compound & symmetry & case & functional & remark & result \\
\hline
initially bare Nb(110), after adsorbing 13.0 S per nm² & - & 0.92 nm² cell & RPBE//r2SCAN+rVV10 & a rebuilt layer, which a real surface needn't reach; r2SCAN+rVV10 missed its lab check on level shifts & vacuum level relative to the Fermi level 3.94 eV; work function change relative to the unmodified surface -0.44 eV \\
OsSi & Pm-3m & free-standing 2.29 nm thick (110) film, 11 atomic layers & RPBE on rescaled r2SCAN geometries & this method missed its lab check on elements' work functions & workfunction ϕ 4.92 eV \\
rhodium (100) surface, bare before adsorption, with 0.9 × 10¹⁴ Cl atoms/cm² adsorbed & - & surface unit cell of 1.15 nm² & r2SCAN+rVV10 & its electronic state is in doubt; this method missed its lab check on level shifts & vacuum level relative to the Fermi level 5.16 eV; work function change relative to the unmodified surface -0.04 eV \\
Hf1 N1 & Fm-3m, no. 225 & freestanding (100) thin film (t = 2.25 nm), 10-layer slab & RPBE on rescaled r2SCAN geometries & this method missed its lab check on elements' work functions & workfunction ϕ 2.11 eV \\